Calculated properties

Q: What does BEEF-vdW on rev-vdW-DF2 geometries give for an ordered monolayer of the phosphonic acid C18H39O3P (R-PO(OH)2 → RPO3H* + ½ H2, R = octadecyl) on bare Au(111) (remark: this kind of calculation missed its lab check; without the herringbone reconstruction)?
A: The energetically most favorable coverage on a per-molecule basis (out of 3.43, 3.92 and 4.58) is 3.43 molecules/nm².

Task: estimate the r²SCAN on HSE06 geometries result for a vanadium interstitial defect in c-elemental silicon (charge 0, spin 5/2, about Td symmetry, nucleus: Si with 4 Si at 2.35 to 2.36 Å, 4.51 Å from the atom with the most spin, mean of 12 alike) (remark: the ground state is unsure).
Answer: atomic spin population (Voronoi partitioning) 0.011 electrons

Q: What does RPBE//rev-vdW-DF2 give for the CHNH* fragmentation step giving CH* + NH* on a CoSi₂(110) slab with an Co/Si mixed termination (remark: not checked against measurements)?
A: The surface reaction energy ΔE, each adsorbate in its own cell is -0.44 eV.

Task: estimate the r²SCAN+rVV10 result for the reconstructed clean β-Si₃N₄(0001) surface after replacement of 0.7 N atoms per nm² with 3 F each (1.50 nm² supercell) (remark: a rebuilt layer, which a real surface needn't reach).
Answer: initial mean Bader charge of surface Si later bonded to 1 added F 3.07 e, mean atoms-in-molecules (AIM) Bader charge after the modification for surface Si having 1 added F in its coordination shell 3.25 e, average initial length of the Si–N back bonds left unbroken by the modification, for surface Si atoms that bond to 1 added F 1.767 Å and post-modification average Si–N back-bond distance (unbroken bonds) at surface Si sites with 1 added F 1.730 Å

Task: estimate the ωB97M-V/SMD//B3LYP-D4 with no outer waters result for the water-solvated [Zr(O₂)(OH)₂(H₂O)₂] complex (roughly trigonal prismatic, singlet, ligand bound by 2 O; ligand, in any protonation state: peroxide).
Answer: Wiberg bond order between zirconium and the coordinating oxygen of the ligand 0.71, WBI of the Zr–O(hydroxide) bond 0.81 and Wiberg bond index (WBI) of the Zr–water bond 0.30

Q: What does transition-state theory on rev-vdW-DF2//r²SCAN+rVV10 (no better than guessing on published processes) give for the initial uptake of bis(cyclopentadienyl)dihydridomolybdenum after the inhibitor aniline (100 Pa; a layer with a one-molecule gap in each cell wherever it stays) on bare (100) face of TiN vs. amorphous SiO₂ with 4.1 OH per nm² (precursor pressure of 10 Pa) (remark: this method missed its lab check on sticking probabilities; first steps on ideal surfaces, not a film's selectivity; one patch of a glass that a learned potential made; the slab has a lower form; this approach missed its lab check on selectivity; uptake on SiO2 may be too high; uptake on TiN(100) is rough)?
A: The log₁₀(r(TiN(100))/r(SiO₂)), T = 350 °C is -24.5.

Task: estimate the rev-vdW-DF2//r²SCAN+rVV10 result for (cyclopentadienyl)tris(dimethylamido)hafnium adsorbed on a full inhibitor layer of butanoic acid (bound by nPrCOOH → C4H7O2* + ½ H2; 6.3 per nm²) on clean Ru(0001) surface (surface cell area 1.57 nm²) (remark: not checked against measurements).
Answer: adsorption energy for molecular (undissociated) adsorption, negative if favourable -0.53 eV

Q: What does r²SCAN+rVV10 give for a shorted capacitor of polar (Pca21) Hf0.5Zr0.5O2 (001) between W(110) electrodes (8 cation planes thick, ordered alloy, bcc W strained to fit the film, abrupt single-domain model, polarization counted from cubic fluorite, with 1/2 O added for each outermost cation at its top interface, polarized away from the top interface) (remark: not checked against measurements)?
A: The ratio of the out-of-plane polarization in the middle of the film to that of the bulk is 106 %.

Task: estimate the HISS result for a Bᵢ center in baddeleyite-type hafnium(IV) oxide (net magnetization 0 μB (q = +3), 1 μB (q = +2), metastable geometry for q = +2) (remark: one charge is never the lowest (negative U); such values missed their lab check).
Answer: vertical defect-to-conduction-band transition energy, initial charge +2 2.09 eV

Q: What does DD-r²SCAN give for interstitial Ti in diamond-cubic Ge (space group Fd-3m) (in its lowest form at each charge)?
A: The (+2/+1) thermodynamic transition level above the valence band edge is 0.06 eV, the pressure derivative of the (+2/+1) level position above the valence-band maximum is -18 meV/GPa and the pressure coefficient of the energy separation from the (+2/+1) level up to the CBM is 67 meV/GPa.

Q: What does HSE06 (partly with r²SCAN force constants) + T-matrix and Boltzmann transport give for a Sn_Al center in zinc-blende aluminum monophosphide (+1 charge state, 1 × 10²⁰ defects per cm³, excluding phonon scattering by free carriers) (remark: the same calculation in r2SCAN missed its lab check on dopants that give free carriers; the defect's scattering is probably a little low)?
A: The LTC at 300 K with the defect modelled solely by changes in interatomic force constants is 97.5 W/m-K.

Task: estimate the r²SCAN with half a core hole result for an O atom (neighbours Zn at 1.96 Å (which has 4 O), In at 2.03 Å (5 O), In at 2.13 Å (5 O); 2.53 Å from the defect) at an O vacancy (charge +2; the missing O was bonded to 4 In; nearest metals In at 2.1 Å, In at 2.3 Å, In at 2.6 Å, In at 2.7 Å and Zn at 3.0 Å) in non-crystalline In-Zn oxide of metal composition In:Zn = 1:1 (broadening width 1 eV, energies corrected to reproduce the experimental peak in ZnO) (remark: not checked against measurements; a learned potential made the glass; includes a lasting rearrangement of the glass).
Answer: O K-edge XAS peak cross-section (1st of 5 peaks) 0.71 Mb, oxygen K-edge photoabsorption cross section at peak 2 of 5 0.97 Mb, O K-edge absorption cross section at the 3rd of 5 peaks 0.67 Mb, peak absorption cross section σ_peak at the oxygen K edge (4th peak out of 5) 0.59 Mb and peak absorption cross section σ_peak at the oxygen K edge (5th peak out of 5) 0.40 Mb